DFT results

## Pd2Ge (space group P4/nmm, tetragonal), +2.4% biaxial strain parallel to (001)
SG4 results
volume: 15.5 Å³/atom